Q: What does r2SCAN give for neutral V_Sb in Bi2Sb2Te3 [R-3m] (calculated in a cell of 28 atoms)?
A: The average outward breathing displacement of the defect's nearest neighbours is 0.033 Å and the maximum host-atom displacement Δr_max is 0.292 Å.